Relaxed structures from a DFT study of In on Ga's site next to interstitial Ga in Ga2O3 (C2/m)

They can include metastable forms and reference structures, such as a clean host or a free molecule. Learned potentials proposed many of the starting structures, and made any amorphous part.

A periodic cell (Ga68InO102, charge +3), relaxed in HSE06:
171
Lattice="-3.3664 -4.563 -11.2802 -1.3865 -12.168 5.6401 -10.8923 6.084 -5.6401" pbc="T T T"
Ga -13.572 1.537 -15.261
O -13.023 -4.564 -13.49
O -13.034 -1.455 -13.529
O -13.096 1.543 -13.488
Ga -10.366 -0.071 -13.002
Ga -10.149 -3.045 -12.949
O -9.202 -1.477 -12.679
O -9.177 -4.561 -12.639
Ga -13.324 -6.157 -12.43
Ga -13.312 -2.969 -12.43
Ga -13.465 0.027 -12.321
O -11.525 -3.061 -11.654
O -11.527 -6.06 -11.643
O -5.404 -4.539 -11.632
O -11.591 -0.02 -11.633
O -13.589 -7.6 -10.957
O -7.442 -6.088 -10.926
O -13.739 -4.565 -10.949
O -7.443 -3.012 -10.895
O -13.593 -1.53 -10.936
Ga -11.774 -10.656 -10.275
Ga -11.656 -4.553 -10.263
Ga -11.738 -7.593 -10.246
Ga -5.577 -6.093 -10.209
Ga -5.552 -3.062 -10.211
Ga -11.741 -1.521 -10.221
Ga -11.752 1.521 -10.237
O -9.797 1.504 -9.987
O -3.67 -6.071 -9.911
O -9.784 -4.546 -9.928
O -9.823 -1.547 -9.924
Ga -8.887 -9.136 -9.753
O -9.817 -7.583 -9.833
Ga -8.788 -6.055 -9.656
Ga -8.795 -3.036 -9.602
Ga -8.889 -0.03 -9.558
O -12.109 -12.192 -9.134
O -12.152 -9.12 -9.147
O -5.923 -7.642 -9.059
O -12.133 -6.036 -9.112
O -5.903 -4.565 -9.073
O -12.108 -3.072 -9.093
O -5.882 -1.518 -9.07
O -12.05 0 -9.079
O -12.029 3.041 -9.078
O -8.343 -12.043 -7.858
Ga -6.998 -10.711 -7.851
O -8.327 -9.385 -7.926
O -8.285 -5.967 -7.907
O -8.331 -3.01 -7.841
O -8.344 0.001 -7.834
Ga -11.822 -9.094 -7.371
Ga -5.406 -13.654 -7.296
Ga -5.379 -7.654 -7.305
Ga -11.678 -6.052 -7.319
Ga -5.468 -4.58 -7.295
Ga -11.607 -3.048 -7.312
Ga -5.457 -1.521 -7.276
Ga -11.589 -0.005 -7.307
Ga -11.593 3.041 -7.3
O -10.845 -10.646 -7.12
O -10.76 -7.63 -7.103
O -4.349 -12.174 -7.042
O -4.327 -9.129 -7.05
O -4.463 -6.096 -7.024
O -10.618 -4.573 -7.034
O -4.484 -3.049 -7.014
O -10.607 -1.532 -7.039
O -10.602 1.516 -7.036
O -10.605 4.559 -7.022
In -8.72 -7.601 -6.71
Ga -8.687 -4.516 -6.689
Ga -2.6 -3.035 -6.681
Ga -8.695 -1.513 -6.664
Ga -8.703 1.511 -6.662
Ga -8.688 -13.736 -6.63
Ga -9.198 -10.707 -6.426
Ga -4.715 -10.645 -6.111
O -6.792 -13.598 -6.011
O -6.608 -10.671 -6.035
O -13.016 -9.119 -5.981
O -6.702 -7.719 -5.97
O -12.952 -6.091 -5.958
O -6.79 -4.578 -5.99
O -6.795 -1.514 -5.989
O -6.801 1.515 -6.003
O -8.901 -12.171 -5.265
O -2.739 -4.572 -5.278
O -8.84 -3.039 -5.293
O -2.74 -1.516 -5.261
O -8.855 0 -5.272
O -8.862 3.029 -5.303
O -8.888 -9.257 -5.244
O -8.834 -6.021 -5.232
Ga -13.105 -7.596 -4.575
Ga -6.941 -6.059 -4.572
Ga -6.952 -3.04 -4.59
Ga -6.966 -0.008 -4.583
Ga -6.989 3.018 -4.62
Ga -6.948 -12.205 -4.546
Ga -6.943 -9.118 -4.538
O -5.033 -15.175 -4.28
O -4.957 -12.069 -4.335
O -4.958 -9.263 -4.333
O -11.167 -7.601 -4.309
O -5.038 -6.128 -4.269
O -11.199 -4.555 -4.271
O -5.049 -3.054 -4.259
O -11.152 -1.521 -4.278
O -5.051 -0.003 -4.26
O -11.171 1.534 -4.277
Ga -4.016 -13.672 -3.997
Ga -4.038 -7.644 -4.003
Ga -10.209 -6.067 -3.967
Ga -4.076 -4.584 -3.982
Ga -10.184 -3.053 -4.011
Ga -4.078 -1.531 -3.964
Ga -10.198 0.01 -3.964
Ga -10.193 3.065 -4.009
Ga -10.268 -9.133 -3.919
Ga -3.849 -10.668 -3.719
O -7.266 -10.662 -3.463
O -7.287 -7.619 -3.442
O -7.271 -4.558 -3.429
O -7.288 -1.527 -3.425
O -7.295 1.518 -3.426
O -9.666 -3.097 -2.254
O -3.606 -13.664 -2.206
O -9.728 -9.144 -2.197
O -3.623 -7.646 -2.215
O -9.733 -6.099 -2.207
O -3.596 -4.57 -2.214
O -3.583 -1.528 -2.203
O -3.594 1.543 -2.178
O -3.494 -10.652 -2.014
Ga -6.853 -10.651 -1.651
Ga -6.843 -7.602 -1.656
Ga -6.839 -4.559 -1.661
Ga -6.797 -1.516 -1.667
O -5.843 -12.161 -1.401
O -5.851 -9.134 -1.397
O -5.851 -6.087 -1.368
O -11.983 -4.547 -1.377
O -5.847 -3.045 -1.323
Ga -10.086 -7.614 -1.054
Ga -3.932 -6.092 -1.082
Ga -10.072 -4.582 -1.061
Ga -3.927 -3.049 -1.065
Ga -3.957 -9.1 -0.956
Ga -3.899 -0.016 -1.045
Ga -3.959 -12.2 -0.941
O -8.192 -7.617 -0.379
O -2.048 -6.093 -0.387
O -8.179 -4.559 -0.367
O -2.043 -3.05 -0.361
O -2.037 -9.104 -0.341
O -10.268 -6.093 0.337
O -4.109 -10.629 0.425
O -4.123 -7.597 0.376
O -4.104 -4.573 0.35
Ga -2.142 -7.631 0.993
Ga -2.17 -4.54 0.989
Ga -2.218 -10.642 1.091
O -6.502 -6.094 1.349
O -6.461 -9.148 1.389
Ga -5.535 -7.619 1.581
Ga -5.457 -10.659 1.695
O -2.477 -6.094 2.119
O -2.549 -12.168 2.228
O -2.549 -9.083 2.226
Ga -2.075 -12.159 3.996

A periodic cell (Ga68InO102, charge +1), relaxed in HSE06:
171
Lattice="-3.3664 -4.563 -11.2802 -1.3865 -12.168 5.6401 -10.8923 6.084 -5.6401" pbc="T T T"
Ga -13.582 -1.502 -15.253
Ga -13.548 1.533 -15.241
O -13.093 -4.572 -13.499
O -13.056 -1.534 -13.503
O -13.113 1.541 -13.467
Ga -10.209 -3.053 -12.964
Ga -10.178 -0.02 -12.934
O -9.2 -1.548 -12.66
O -9.207 -4.564 -12.648
Ga -13.435 -3.044 -12.351
Ga -13.449 -6.058 -12.288
Ga -13.371 -0.017 -12.334
O -11.537 -6.077 -11.662
O -11.544 -3.052 -11.669
O -11.535 0.007 -11.651
O -5.396 -4.554 -11.597
O -7.44 -6.069 -11.005
O -7.446 -3.054 -10.967
O -13.622 -7.627 -10.903
O -13.616 -4.558 -10.943
O -13.601 -1.515 -10.943
Ga -11.73 -7.64 -10.263
Ga -11.728 -4.55 -10.278
Ga -11.739 -1.489 -10.269
Ga -11.713 -10.671 -10.217
Ga -5.584 -6.084 -10.213
Ga -5.567 -3.028 -10.225
Ga -11.718 1.531 -10.213
O -9.843 -1.477 -9.965
O -9.832 -7.649 -9.926
O -3.668 -6.054 -9.89
O -9.815 -4.55 -9.884
O -9.809 1.512 -9.902
Ga -8.859 -6.12 -9.829
Ga -8.855 -2.981 -9.771
Ga -8.805 -9.165 -9.657
Ga -8.803 0.003 -9.629
O -12.152 -6.098 -9.194
O -12.139 -3.005 -9.165
O -12.057 -12.183 -9.055
O -12.078 -9.154 -9.086
O -5.83 -7.617 -9.085
O -5.851 -1.5 -9.098
O -12.075 0.01 -9.075
O -12.069 3.047 -9.059
O -5.927 -4.535 -8.979
O -8.008 -6.237 -8.223
O -8.135 -2.794 -8.093
O -8.327 -9.257 -7.903
O -8.368 0.02 -7.852
O -8.338 -12.203 -7.847
Ga -11.916 -6.141 -7.409
Ga -7.894 -4.545 -7.441
Ga -11.817 -2.95 -7.387
Ga -5.438 -13.691 -7.282
Ga -5.449 -10.647 -7.307
Ga -11.624 -9.16 -7.314
Ga -5.419 -7.608 -7.302
Ga -5.129 -4.54 -7.287
Ga -5.476 -1.504 -7.316
Ga -11.59 0.009 -7.306
Ga -11.592 3.044 -7.292
O -10.783 -7.55 -7.084
O -11.064 -4.568 -7.11
O -10.636 -1.559 -7.063
O -4.458 -12.167 -7.016
O -10.601 -10.654 -7.007
O -4.45 -9.136 -7.019
O -4.356 -6.137 -7.027
O -4.359 -2.938 -7.023
O -10.604 1.523 -7.016
O -10.601 4.561 -6.994
Ga -8.666 -13.71 -6.702
Ga -8.677 -10.692 -6.677
In -8.725 -7.565 -6.728
Ga -2.483 -3.004 -6.661
Ga -8.711 -1.504 -6.718
Ga -8.696 1.526 -6.686
O -6.551 -4.537 -6.058
O -6.783 -13.696 -6.007
O -6.776 -10.66 -5.995
O -12.929 -9.135 -5.98
Ga -9.597 -4.574 -5.964
O -6.814 -1.541 -6.021
O -6.809 1.52 -6.002
O -6.704 -7.573 -5.948
O -13.019 -6.09 -5.93
O -8.842 -12.194 -5.278
O -2.703 -4.552 -5.28
O -2.713 -1.508 -5.252
O -8.86 0.011 -5.301
O -8.862 3.047 -5.264
O -8.834 -9.213 -5.239
O -8.916 -2.882 -5.156
O -8.891 -6.184 -5.023
Ga -6.931 -12.158 -4.604
Ga -6.934 -9.141 -4.569
Ga -13.118 -7.602 -4.556
Ga -6.938 -3.028 -4.616
Ga -6.974 0.001 -4.61
Ga -6.97 3.036 -4.579
Ga -6.911 -6.109 -4.542
O -10.99 -4.551 -4.41
O -5.017 -12.162 -4.256
O -11.206 -7.655 -4.254
O -5.036 -3.042 -4.271
O -11.221 -1.462 -4.262
O -5.064 -0.003 -4.278
O -11.178 1.537 -4.287
O -5.037 -15.204 -4.245
O -5.019 -9.134 -4.25
O -5.01 -6.087 -4.247
Ga -4.029 -10.647 -3.959
Ga -10.184 -9.163 -3.962
Ga -4.029 -7.612 -3.979
Ga -4.036 -4.558 -3.983
Ga -4.074 -1.518 -3.989
Ga -10.187 0.034 -3.99
Ga -4.048 -13.683 -3.939
Ga -10.268 -6.181 -3.778
Ga -10.234 -2.914 -3.828
O -7.273 -4.549 -3.469
O -7.281 -1.515 -3.453
O -7.283 -10.658 -3.428
O -7.26 -7.628 -3.403
O -7.31 1.508 -3.447
O -3.509 -13.639 -2.182
O -3.573 -10.643 -2.175
O -9.735 -9.118 -2.188
O -3.581 -7.611 -2.194
O -3.584 -4.558 -2.212
O -3.554 -1.509 -2.239
O -3.56 1.507 -2.228
O -9.738 -6.091 -2.084
O -9.732 -3.038 -2.122
Ga -6.857 -10.637 -1.655
Ga -6.836 -4.544 -1.672
Ga -6.841 -1.513 -1.687
Ga -6.84 -7.597 -1.626
O -5.87 -12.158 -1.36
O -5.852 -6.068 -1.38
O -11.97 -4.564 -1.375
O -5.84 -3.026 -1.38
O -5.863 -9.126 -1.347
Ga -3.935 -6.072 -1.054
Ga -3.907 -3.035 -1.085
Ga -3.912 -0.003 -1.084
Ga -3.995 -12.153 -0.998
Ga -3.98 -9.111 -1.02
Ga -10.083 -7.634 -0.977
Ga -10.085 -4.561 -0.958
O -2.046 -6.078 -0.371
O -8.177 -4.565 -0.367
O -2.041 -3.035 -0.366
O -2.112 -9.076 -0.323
O -8.184 -7.617 -0.336
O -4.093 -4.55 0.345
O -4.126 -10.634 0.385
O -4.126 -7.586 0.377
O -10.234 -6.094 0.404
Ga -2.23 -10.636 1.026
Ga -2.199 -4.564 1.035
Ga -2.239 -7.582 1.054
O -6.451 -9.131 1.384
O -6.449 -6.106 1.351
Ga -5.476 -10.65 1.664
Ga -5.463 -7.613 1.671
O -2.437 -12.131 2.23
O -2.458 -9.145 2.205
O -2.556 -6.074 2.204
Ga -2.079 -12.165 4.03

A periodic cell (Ga68InO102, charge +3), relaxed in DD-r2SCAN (26.5% exact exchange):
171
Lattice="-3.3153 -4.5262 -11.2031 -1.3831 -12.0698 5.6015 -10.7797 6.0349 -5.6015" pbc="T T T"
Ga -13.404 1.53 -15.159
O -12.863 -4.524 -13.402
O -12.877 -1.44 -13.44
O -12.932 1.534 -13.398
Ga -10.028 -3.015 -12.863
Ga -10.244 -0.065 -12.917
O -9.06 -4.52 -12.558
O -9.083 -1.459 -12.598
Ga -13.172 -6.102 -12.35
Ga -13.16 -2.943 -12.351
Ga -13.309 0.031 -12.239
O -11.388 -6.01 -11.565
O -5.322 -4.5 -11.553
O -11.387 -3.029 -11.576
O -11.453 -0.017 -11.553
O -13.44 -7.531 -10.891
O -7.349 -6.036 -10.857
O -13.569 -4.524 -10.88
O -13.445 -1.518 -10.87
O -7.35 -2.984 -10.828
Ga -11.639 -10.567 -10.208
Ga -11.605 -7.527 -10.18
Ga -11.529 -4.513 -10.203
Ga -11.608 -1.507 -10.157
Ga -11.617 1.511 -10.17
Ga -5.501 -6.039 -10.143
Ga -5.476 -3.032 -10.147
O -9.673 -4.505 -9.86
O -9.709 -1.533 -9.856
O -9.684 1.494 -9.916
O -9.704 -7.517 -9.764
O -3.613 -6.016 -9.844
Ga -8.777 -9.059 -9.687
Ga -8.679 -6.001 -9.594
Ga -8.683 -3.01 -9.54
Ga -8.774 -0.028 -9.499
O -11.98 -12.09 -9.075
O -12.025 -9.042 -9.09
O -12.011 -5.982 -9.052
O -5.853 -7.578 -9
O -5.831 -4.523 -9.015
O -11.985 -3.046 -9.034
O -5.806 -1.502 -9.011
O -11.925 0 -9.021
O -11.903 3.017 -9.017
O -8.222 -9.312 -7.874
O -8.177 -5.912 -7.859
O -8.237 -11.947 -7.806
Ga -6.897 -10.627 -7.799
O -8.223 -2.982 -7.792
O -8.234 0.003 -7.786
Ga -11.7 -9.02 -7.326
Ga -5.311 -7.591 -7.26
Ga -11.557 -6 -7.272
Ga -5.403 -4.54 -7.251
Ga -11.483 -3.021 -7.266
Ga -11.463 -0.003 -7.264
Ga -11.468 3.019 -7.254
Ga -5.337 -13.54 -7.249
Ga -5.391 -1.506 -7.229
O -10.721 -10.556 -7.075
O -10.644 -7.567 -7.062
O -4.296 -12.062 -6.995
O -4.275 -9.062 -7.003
O -4.4 -6.043 -6.983
O -10.497 -4.535 -6.993
O -4.421 -3.023 -6.972
O -10.485 -1.518 -6.999
O -10.48 1.506 -6.996
O -10.482 4.524 -6.981
In -8.619 -7.537 -6.673
Ga -8.585 -13.619 -6.591
Ga -8.586 -4.477 -6.646
Ga -2.556 -3.008 -6.635
Ga -8.592 -1.497 -6.622
Ga -8.599 1.501 -6.621
Ga -9.08 -10.617 -6.393
O -6.705 -13.485 -5.97
O -6.54 -10.583 -5.992
Ga -4.658 -10.555 -6.043
O -6.717 1.505 -5.96
O -12.873 -9.043 -5.938
O -6.617 -7.655 -5.929
O -12.81 -6.04 -5.914
O -6.705 -4.538 -5.949
O -6.711 -1.499 -5.948
O -8.742 -3.012 -5.264
O -8.764 3.008 -5.275
O -8.8 -12.07 -5.234
O -8.788 -9.179 -5.213
O -8.737 -5.969 -5.204
O -2.701 -4.533 -5.248
O -2.702 -1.503 -5.23
O -8.758 0.003 -5.244
Ga -6.873 -3.013 -4.563
Ga -6.889 -0.005 -4.554
Ga -6.909 2.996 -4.592
Ga -6.87 -12.101 -4.518
Ga -6.867 -9.043 -4.51
Ga -12.967 -7.533 -4.546
Ga -6.862 -6.008 -4.547
O -4.972 -15.046 -4.252
O -4.888 -11.957 -4.308
O -4.89 -9.198 -4.308
O -11.049 -7.538 -4.278
O -11.031 -1.507 -4.25
O -4.978 -6.078 -4.24
O -11.081 -4.516 -4.242
O -4.989 -3.028 -4.229
O -4.992 -0.002 -4.23
O -11.05 1.527 -4.25
Ga -3.96 -13.556 -3.972
Ga -3.984 -7.583 -3.979
Ga -4.019 -4.546 -3.956
Ga -10.068 -3.026 -3.987
Ga -10.077 3.047 -3.986
Ga -10.15 -9.057 -3.897
Ga -10.094 -6.015 -3.944
Ga -4.021 -1.518 -3.938
Ga -10.084 0.014 -3.941
Ga -3.765 -10.58 -3.69
O -7.189 -10.574 -3.44
O -7.208 -7.555 -3.421
O -7.197 -4.519 -3.409
O -7.215 -1.512 -3.404
O -7.222 1.509 -3.405
O -3.553 -13.549 -2.194
O -9.614 -9.068 -2.187
O -3.574 -7.583 -2.203
O -9.619 -6.048 -2.197
O -3.544 -4.53 -2.201
O -9.561 -3.068 -2.241
O -3.531 -1.512 -2.191
O -3.541 1.535 -2.167
O -3.44 -10.564 -1.995
Ga -6.768 -4.519 -1.654
Ga -6.727 -1.5 -1.659
Ga -6.782 -10.563 -1.642
Ga -6.772 -7.537 -1.648
O -5.775 -12.06 -1.395
O -5.784 -9.058 -1.391
O -5.784 -6.034 -1.361
O -11.858 -4.508 -1.374
O -5.78 -3.017 -1.319
Ga -9.978 -7.55 -1.051
Ga -3.883 -6.04 -1.076
Ga -9.966 -4.542 -1.056
Ga -3.878 -3.021 -1.059
Ga -3.851 -0.011 -1.04
Ga -3.912 -12.099 -0.934
Ga -3.909 -9.024 -0.948
O -8.103 -7.552 -0.375
O -2.017 -6.041 -0.388
O -8.091 -4.518 -0.364
O -2.013 -3.021 -0.358
O -2.006 -9.028 -0.337
O -10.167 -6.041 0.327
O -4.06 -4.534 0.345
O -4.066 -10.54 0.418
O -4.078 -7.531 0.371
Ga -2.115 -7.566 0.982
Ga -2.144 -4.5 0.978
Ga -2.194 -10.553 1.081
O -6.438 -6.043 1.342
O -6.399 -9.073 1.38
Ga -5.476 -7.557 1.57
Ga -5.399 -10.573 1.682
O -2.446 -6.041 2.098
O -2.529 -12.067 2.211
O -2.528 -9.004 2.209
Ga -2.059 -12.059 3.966

A periodic cell (Ga68InO102, charge +1), relaxed in DD-r2SCAN (26.5% exact exchange):
171
Lattice="-3.3153 -4.5262 -11.2031 -1.3831 -12.0698 5.6015 -10.7797 6.0349 -5.6015" pbc="T T T"
Ga -13.425 -1.494 -15.153
Ga -13.39 1.518 -15.14
O -12.94 -4.539 -13.409
O -12.905 -1.525 -13.414
O -12.961 1.527 -13.378
Ga -10.097 -3.033 -12.879
Ga -10.065 -0.023 -12.849
O -9.099 -4.531 -12.565
O -9.091 -1.539 -12.578
Ga -13.288 -3.023 -12.268
Ga -13.225 -0.02 -12.253
Ga -13.3 -6.014 -12.207
O -11.406 -6.032 -11.582
O -11.413 -3.03 -11.588
O -11.406 0.005 -11.572
O -5.325 -4.52 -11.516
O -7.354 -6.023 -10.933
O -13.473 -4.523 -10.876
O -7.361 -3.033 -10.894
O -13.459 -1.505 -10.876
O -13.48 -7.569 -10.837
Ga -11.589 -10.588 -10.153
Ga -11.606 -7.582 -10.198
Ga -11.603 -4.516 -10.21
Ga -5.5 -3.006 -10.156
Ga -11.614 -1.48 -10.204
Ga -5.518 -6.039 -10.144
Ga -11.593 1.515 -10.149
O -9.727 -7.594 -9.857
O -9.737 -1.465 -9.897
Ga -8.759 -6.076 -9.766
O -3.619 -6.008 -9.824
O -9.709 -4.516 -9.811
O -9.703 1.496 -9.835
Ga -8.755 -2.958 -9.705
Ga -8.702 -9.095 -9.595
Ga -8.698 0.002 -9.565
O -12.035 -6.052 -9.138
O -12.021 -2.983 -9.108
O -11.937 -12.088 -8.996
O -11.962 -9.083 -9.027
O -5.762 -7.563 -9.027
O -5.786 -1.489 -9.039
O -11.956 0.006 -9.017
O -11.951 3.017 -9
O -5.861 -4.5 -8.918
O -7.904 -6.198 -8.176
O -8.036 -2.77 -8.04
O -8.226 -9.188 -7.854
O -8.239 -12.109 -7.797
O -8.268 0.018 -7.801
Ga -11.816 -6.099 -7.365
Ga -7.813 -4.515 -7.4
Ga -5.391 -10.565 -7.261
Ga -11.51 -9.091 -7.268
Ga -5.364 -7.551 -7.256
Ga -11.71 -2.925 -7.342
Ga -5.421 -1.493 -7.27
Ga -11.473 0.005 -7.26
Ga -5.381 -13.585 -7.236
Ga -5.073 -4.506 -7.237
Ga -11.476 3.016 -7.246
O -10.975 -4.535 -7.059
O -4.403 -12.073 -6.974
O -10.487 -10.57 -6.966
O -4.396 -9.067 -6.977
O -10.677 -7.489 -7.044
O -4.306 -6.092 -6.985
O -4.308 -2.914 -6.981
O -10.524 -1.552 -7.022
O -10.491 1.508 -6.975
O -10.488 4.521 -6.953
Ga -8.572 -13.602 -6.657
In -8.636 -7.504 -6.691
Ga -8.619 -1.496 -6.676
Ga -8.583 -10.609 -6.635
Ga -2.45 -2.982 -6.617
Ga -8.603 1.511 -6.643
O -6.707 -13.59 -5.964
O -6.701 -10.577 -5.954
O -6.483 -4.505 -6.018
O -6.74 -1.532 -5.978
O -6.734 1.504 -5.96
O -12.797 -9.065 -5.938
O -6.632 -7.516 -5.908
O -12.889 -6.048 -5.884
Ga -9.507 -4.543 -5.944
O -2.675 -4.519 -5.252
O -8.773 0.004 -5.272
O -8.753 -12.099 -5.249
O -8.746 -9.142 -5.212
O -2.686 -1.501 -5.221
O -8.774 3.018 -5.235
O -8.83 -2.868 -5.133
O -8.807 -6.134 -4.996
Ga -6.858 -12.062 -4.576
Ga -6.873 -3.01 -4.591
Ga -6.905 -0.004 -4.584
Ga -6.901 3.007 -4.552
Ga -6.864 -9.068 -4.543
Ga -12.992 -7.545 -4.527
Ga -6.846 -6.061 -4.518
O -10.893 -4.517 -4.381
O -11.067 1.519 -4.26
O -4.985 -15.083 -4.216
O -4.964 -12.065 -4.226
O -4.968 -9.064 -4.22
O -11.098 -7.597 -4.225
O -4.962 -6.041 -4.218
O -4.988 -3.022 -4.241
O -11.111 -1.455 -4.234
O -5.014 -0.006 -4.248
Ga -3.982 -7.553 -3.955
Ga -3.99 -4.525 -3.958
Ga -4.029 -1.511 -3.962
Ga -10.08 0.029 -3.965
Ga -3.998 -13.574 -3.915
Ga -3.978 -10.563 -3.933
Ga -10.078 -9.091 -3.939
Ga -10.167 -6.131 -3.758
Ga -10.129 -2.897 -3.809
O -7.219 -10.574 -3.409
O -7.196 -7.569 -3.384
O -7.21 -4.515 -3.448
O -7.219 -1.508 -3.433
O -7.246 1.491 -3.427
O -3.464 -13.529 -2.169
O -3.526 -10.562 -2.16
O -9.633 -9.047 -2.177
O -3.536 -7.555 -2.183
O -3.541 -4.526 -2.2
O -3.512 -1.5 -2.226
O -3.517 1.491 -2.213
O -9.634 -6.044 -2.077
O -9.628 -3.019 -2.114
Ga -6.775 -4.511 -1.665
Ga -6.78 -1.505 -1.68
Ga -6.798 -10.553 -1.648
Ga -6.78 -7.538 -1.62
O -5.814 -12.061 -1.356
O -5.794 -6.023 -1.377
O -11.854 -4.532 -1.373
O -5.782 -3.006 -1.375
O -5.806 -9.055 -1.344
Ga -3.868 -3.015 -1.079
Ga -3.873 -0.006 -1.077
Ga -3.96 -12.057 -0.988
Ga -3.942 -9.042 -1.012
Ga -9.986 -7.575 -0.976
Ga -3.896 -6.028 -1.05
Ga -9.987 -4.529 -0.958
O -2.025 -6.032 -0.369
O -8.098 -4.532 -0.364
O -2.019 -3.013 -0.364
O -2.093 -9.003 -0.317
O -8.106 -7.559 -0.334
O -4.058 -4.516 0.335
O -4.092 -10.551 0.378
O -4.094 -7.526 0.368
O -10.142 -6.049 0.392
Ga -2.206 -10.554 1.018
Ga -2.223 -7.525 1.045
Ga -2.181 -4.531 1.022
O -6.395 -6.06 1.342
O -6.397 -9.061 1.375
Ga -5.425 -10.568 1.652
Ga -5.412 -7.555 1.658
O -2.431 -12.037 2.215
O -2.452 -9.074 2.189
O -2.544 -6.029 2.185
Ga -2.075 -12.071 4

A periodic cell (Ga68InO102, charge +3), relaxed in r2SCAN:
171
Lattice="-3.3555 -4.5596 -11.2827 -1.3864 -12.1589 5.6413 -10.8701 6.0794 -5.6413" pbc="T T T"
Ga -13.527 1.54 -15.263
O -12.967 -4.557 -13.498
O -12.982 -1.45 -13.535
O -13.04 1.544 -13.492
Ga -10.122 -3.039 -12.958
Ga -10.343 -0.069 -13.011
O -9.145 -4.554 -12.65
O -9.171 -1.471 -12.69
Ga -13.288 -6.147 -12.438
Ga -13.276 -2.965 -12.438
Ga -13.429 0.03 -12.326
O -11.488 -3.052 -11.655
O -11.489 -6.055 -11.644
O -5.377 -4.535 -11.632
O -11.556 -0.017 -11.631
O -13.557 -7.588 -10.971
O -13.691 -4.558 -10.963
O -7.42 -6.081 -10.937
O -7.421 -3.009 -10.908
O -13.563 -1.528 -10.949
Ga -11.743 -10.645 -10.28
Ga -11.707 -7.583 -10.253
Ga -11.627 -4.546 -10.272
Ga -5.555 -6.083 -10.214
Ga -5.53 -3.053 -10.22
Ga -11.71 -1.518 -10.227
Ga -11.72 1.522 -10.24
O -9.771 1.505 -9.99
O -3.652 -6.062 -9.911
O -9.758 -4.539 -9.928
O -9.796 -1.544 -9.925
Ga -8.858 -9.127 -9.757
O -9.791 -7.573 -9.828
Ga -8.757 -6.046 -9.659
Ga -8.761 -3.031 -9.605
Ga -8.856 -0.028 -9.561
O -12.139 -9.109 -9.156
O -12.094 -12.179 -9.141
O -5.919 -7.633 -9.063
O -12.121 -6.026 -9.118
O -5.896 -4.555 -9.08
O -12.096 -3.068 -9.099
O -5.876 -1.514 -9.074
O -12.038 0.001 -9.084
O -12.015 3.04 -9.081
O -8.313 -12.042 -7.861
Ga -6.966 -10.707 -7.852
O -8.297 -9.379 -7.93
O -8.238 -5.954 -7.914
O -8.287 -3.005 -7.846
O -8.298 0.003 -7.839
Ga -11.802 -9.084 -7.38
Ga -5.388 -13.639 -7.301
Ga -5.363 -7.647 -7.312
Ga -11.656 -6.043 -7.326
Ga -5.454 -4.573 -7.305
Ga -11.581 -3.043 -7.32
Ga -5.442 -1.517 -7.283
Ga -11.562 -0.003 -7.316
Ga -11.566 3.041 -7.306
O -4.335 -12.152 -7.057
O -10.818 -10.634 -7.135
O -4.314 -9.127 -7.066
O -10.738 -7.621 -7.112
O -10.575 -1.529 -7.051
O -4.444 -6.088 -7.035
O -10.587 -4.568 -7.045
O -4.465 -3.045 -7.023
O -10.569 1.517 -7.05
O -10.572 4.558 -7.033
In -8.695 -7.593 -6.721
Ga -8.661 -4.51 -6.694
Ga -2.585 -3.03 -6.682
Ga -8.667 -1.509 -6.669
Ga -8.675 1.512 -6.669
Ga -8.661 -13.719 -6.639
Ga -9.172 -10.695 -6.434
Ga -4.702 -10.633 -6.1
O -6.764 -13.588 -6.008
O -6.597 -10.661 -6.029
O -12.979 -9.11 -5.976
O -6.675 -7.706 -5.966
O -12.917 -6.083 -5.954
O -6.764 -4.57 -5.989
O -6.77 -1.51 -5.988
O -6.776 1.516 -6.001
O -8.876 -12.161 -5.271
O -2.73 -4.565 -5.287
O -8.817 -3.033 -5.303
O -2.73 -1.514 -5.269
O -8.832 0.003 -5.283
O -8.839 3.03 -5.314
O -8.865 -9.244 -5.249
O -8.812 -6.01 -5.243
Ga -13.074 -7.588 -4.577
Ga -6.92 -6.055 -4.579
Ga -6.931 -3.036 -4.594
Ga -6.947 -0.005 -4.586
Ga -6.969 3.018 -4.624
Ga -6.93 -12.19 -4.547
Ga -6.927 -9.11 -4.539
O -5.014 -15.159 -4.279
O -4.936 -12.052 -4.336
O -4.938 -9.26 -4.335
O -11.141 -7.592 -4.308
O -5.021 -6.122 -4.266
O -11.172 -4.549 -4.27
O -5.033 -3.05 -4.255
O -11.122 -1.518 -4.28
O -5.035 -0.001 -4.26
O -11.14 1.538 -4.279
Ga -3.994 -13.657 -3.997
Ga -4.018 -7.638 -4.004
Ga -10.177 -6.059 -3.969
Ga -4.055 -4.579 -3.981
Ga -10.151 -3.048 -4.013
Ga -4.057 -1.527 -3.963
Ga -10.167 0.013 -3.966
Ga -10.159 3.068 -4.011
Ga -10.236 -9.123 -3.919
Ga -3.808 -10.658 -3.72
O -7.261 -10.651 -3.463
O -7.282 -7.61 -3.445
O -7.265 -4.553 -3.434
O -7.284 -1.524 -3.429
O -7.291 1.52 -3.43
O -9.625 -3.092 -2.257
O -3.573 -13.651 -2.207
O -9.681 -9.135 -2.201
O -3.592 -7.638 -2.217
O -9.688 -6.092 -2.211
O -3.563 -4.563 -2.216
O -3.55 -1.522 -2.206
O -3.561 1.546 -2.182
O -3.459 -10.642 -2.013
Ga -6.835 -10.64 -1.655
Ga -6.827 -7.593 -1.662
Ga -6.822 -4.553 -1.668
Ga -6.78 -1.512 -1.674
O -5.82 -12.149 -1.411
O -5.828 -9.124 -1.407
O -5.83 -6.079 -1.374
O -11.951 -4.541 -1.386
O -5.826 -3.04 -1.328
Ga -10.058 -7.605 -1.059
Ga -3.914 -6.084 -1.085
Ga -10.045 -4.575 -1.065
Ga -3.909 -3.043 -1.067
Ga -3.94 -9.091 -0.959
Ga -3.883 -0.01 -1.047
Ga -3.943 -12.187 -0.944
O -8.166 -7.609 -0.376
O -2.032 -6.085 -0.385
O -8.153 -4.552 -0.365
O -2.028 -3.042 -0.357
O -2.022 -9.096 -0.338
O -10.246 -6.086 0.327
O -4.089 -4.567 0.345
O -4.098 -10.618 0.416
O -4.108 -7.586 0.37
Ga -2.131 -7.622 0.992
Ga -2.159 -4.532 0.989
Ga -2.209 -10.631 1.09
O -6.446 -9.14 1.389
O -6.487 -6.088 1.351
Ga -5.517 -7.612 1.58
Ga -5.437 -10.65 1.696
O -2.458 -6.086 2.12
O -2.557 -12.155 2.226
O -2.554 -9.071 2.224
Ga -2.07 -12.148 3.991
